Computed values

ordered PtNiGe0.5Si1.5 (Pm), -0.8% biaxial strain in the (001) plane
functional: SevenNet-0 (machine-learned potential)
energy relative to the unstrained cell: 0.902 meV/atom
mean in-plane stress, positive in tension: -1.280 GPa

tetragonal Mo2B (I4/mcm), +2% biaxial strain in the (001) plane
functional: MACE-MPA-0 (machine-learned potential)
energy relative to the unstrained cell: 14.43 meV/atom
mean in-plane stress, positive in tension: 9.341 GPa

AlInO3 (R32), +0.75% uniaxial strain along [0001]
functional: DFT-r2SCAN
energy relative to the unstrained cell: 0.397 meV/atom
uniaxial stress, positive in tension: 1.950 GPa

In2BSbAs2 (Imm2), -2.25% biaxial strain in the (001) plane, other dimensions held
functional: DFT-PBEsol
remark: doubtful
energy relative to the unstrained cell: 12.18 meV/atom

ilmenite-type manganese metastannate, -3% biaxial strain in the (0001) plane
functional: PET-OMat-S (machine-learned potential)
energy relative to the unstrained cell: 21.60 meV/atom
mean in-plane stress, positive in tension: -9.430 GPa

Al2Ga2In3P7 (R3m), -1.2% biaxial strain in the (10-10) plane
functional: PET-OMat-S (machine-learned potential)
energy relative to the unstrained cell: 2.969 meV/atom
mean in-plane stress, positive in tension: -1.714 GPa

low clinoenstatite magnesium metasilicate, +0.8% biaxial strain in the (010) plane
functional: DFT-r2SCAN
energy relative to the unstrained cell: 1.035 meV/atom
mean in-plane stress, positive in tension: 1.965 GPa

K3As (Fm-3m), +1% biaxial strain in the (110) plane
functional: DFT-PBEsol
energy relative to the unstrained cell: 0.647 meV/atom
mean in-plane stress, positive in tension: 0.337 GPa

W3Mo5 (C2/m), +2.25% shear strain between [001] and [010]
functional: PET-OMAD-S (machine-learned potential)
energy relative to the unstrained cell: 2.748 meV/atom
shear stress: 2.504 GPa

ordered In0.5Ga0.5P0.75Sb0.25 (Amm2), +1% biaxial strain in the (010) plane
functional: DFT-PBEsol
energy relative to the unstrained cell: 1.847 meV/atom
mean in-plane stress, positive in tension: 1.250 GPa

ordered Ta0.5Nb0.5VO5 (P4), +2.25% shear strain between [100] and [001]
functional: DFT-PBEsol
energy relative to the unstrained cell: 0.828 meV/atom
shear stress: 0.892 GPa

ordered MgSe0.25Te0.75 (P-4m2), +1.5% biaxial strain in the (100) plane, other dimensions held
functional: TPSS
energy relative to the unstrained cell: 3.647 meV/atom
mean in-plane stress, positive in tension: 1.188 GPa

InSc2AlO6 (R3), +1% biaxial strain in the (0001) plane
functional: DFT-HSE06
remark: doubtful: it includes the strain energy of another functional's geometry
energy relative to the unstrained cell: -3.458 meV/atom

In3Ag (I4/mmm), +2% biaxial strain in the (001) plane
functional: MACE-MPA-0 (machine-learned potential)
energy relative to the unstrained cell: 2.112 meV/atom
mean in-plane stress, positive in tension: 0.655 GPa

cesium silver antimony iodide (P4/mmm), +1.2% biaxial strain in the (100) plane
functional: DFT-PBEsol
remark: doubtful
energy relative to the unstrained cell: 1.465 meV/atom

AuIrMo6 (Pm-3), +2% biaxial strain in the (110) plane
functional: PET-OMAD-S (machine-learned potential)
energy relative to the unstrained cell: 13.11 meV/atom
mean in-plane stress, positive in tension: 6.787 GPa

germanium phosphide, nanosheet, +0.75% biaxial strain in its plane
functional: DFT (LDA)
energy relative to the unstrained cell: 1.094 meV/atom
mean in-plane stress, positive in tension: 0.743 N/m

AlBN2 (P3m1), +1.5% shear strain between [1-100] and [11-20]
functional: PET-MAD-S 1.6 (machine-learned potential)
energy relative to the unstrained cell: 0.771 meV/atom
shear stress: 2.028 GPa

Cu2AuI3 (P3m1), -1.2% uniaxial strain along [11-20]
functional: PET-OMat-S (machine-learned potential)
energy relative to the unstrained cell: 0.353 meV/atom
uniaxial stress, positive in tension: -0.325 GPa

ordered Sn0.25Si0.75O2 (C2/m), +2% biaxial strain in the (010) plane, other dimensions held
functional: DFT-PBEsol
energy relative to the unstrained cell: 10.61 meV/atom
mean in-plane stress, positive in tension: 9.576 GPa

Pb2SeTe (P4/mmm), +0.75% uniaxial strain along [110]
functional: PET-OMAD-S (machine-learned potential)
energy relative to the unstrained cell: 0.628 meV/atom
uniaxial stress, positive in tension: 0.854 GPa

barium calcium tungstate (I4/m), +2.4% biaxial strain in the (110) plane, other dimensions held
functional: PET-OMAD-S (machine-learned potential)
energy relative to the unstrained cell: 14.08 meV/atom
mean in-plane stress, positive in tension: 6.003 GPa

TiGeO4 (Cmmm), -2% biaxial strain in the (100) plane
functional: rigid-ion Morse (force field)
energy relative to the unstrained cell: 14.18 meV/atom
mean in-plane stress, positive in tension: -11.88 GPa

Si5C3Ge2 (I-4m2), +1.6% biaxial strain in the (001) plane
functional: PBE+D3(BJ)
remark: doubtful
energy relative to the unstrained cell: 3.541 meV/atom

ordered In0.5GaAl0.5O3 (R3), -0.75% biaxial strain in the (0001) plane
functional: MACE-MPA-0 (machine-learned potential)
energy relative to the unstrained cell: 1.445 meV/atom
mean in-plane stress, positive in tension: -3.073 GPa

thallium(I) oxide, nanosheet, -1.5% biaxial strain in its plane
functional: PBE+SOC
energy relative to the unstrained cell: 2.217 meV/atom
mean in-plane stress, positive in tension: -0.649 N/m

NbTi3C4 (P-43m), -2% uniaxial strain along [110]
functional: SevenNet-l3i5 (machine-learned potential)
energy relative to the unstrained cell: 2.347 meV/atom
uniaxial stress, positive in tension: -2.796 GPa

cubic lanthanum aluminate, -0.8% biaxial strain in the (001) plane
functional: DFT (LDA)
energy relative to the unstrained cell: 1.889 meV/atom
mean in-plane stress, positive in tension: -3.601 GPa

Sn4CuAu3 (C2/m), -1% biaxial strain in the (001) plane
functional: PET-OMAD-S (machine-learned potential)
energy relative to the unstrained cell: 1.324 meV/atom
mean in-plane stress, positive in tension: -1.034 GPa

ordered Na0.5Li0.5S (P6_3/mmc), +0.75% biaxial strain in the (0001) plane
functional: SevenNet-l3i5+D3(BJ) (machine-learned potential)
energy relative to the unstrained cell: 0.489 meV/atom
mean in-plane stress, positive in tension: 0.560 GPa

SnMgCSe (R3m), -0.8% uniaxial strain along [11-20]
functional: RPBE
energy relative to the unstrained cell: 0.289 meV/atom
uniaxial stress, positive in tension: -0.502 GPa

TaNbVN3 (P-6), -4.5% biaxial strain in the (0001) plane
functional: PET-MAD-S 1.6 (machine-learned potential)
energy relative to the unstrained cell: 87.28 meV/atom
mean in-plane stress, positive in tension: -30.37 GPa